Calculated properties

1. Cu2YGaS4 (I-4, #82): WC mean atomic volume 20.6 Å^3/atom